Simulation summary

GAM gives a sheet of V2Pt3S3Se7 (remark: doubtful) an EA of 4.86 eV.

rev-vdW-DF2 gives an isolated sheet of ordered W0.5Mo0.5O3 (Pm) (1-layer slab) (remark: doubtful) an EA of 7.84 eV.

hybrid DFT (HSE06) gives a (11-20)-oriented surface of potassium chromium osmium oxide (KCrOsO6) (P312) (7.6 Å thick) (remark: not the ground state; doubtful: this k-mesh is coarse for a metal) an EA of 5.62 eV.

DFT (PBEsol) gives the (001) surface of Na4UO5 (I4/m) (4.6 Å film) an EA of 2.11 eV.

hybrid DFT (HSE06) predicts that the (100) surface of CsAlH2 (Cmcm) (5.9 Å film) has an EA of 1.09 eV.

DFT (PBEsol) gives a (100)-oriented ordered In0.5Al0.5Se surface (P-1) (4.9 Å thick) an EA of 3.73 eV.

DFT-LDA gives a (010)-oriented Cd2HgS2Te surface (Imm2) (12.9 Å thick) an EA of 4.84 eV.

PBEsol+D3 gives a (100)-oriented ordered In0.5Al0.5Sb surface (P-4m2) (11.2 Å thick) an EA of 3.97 eV.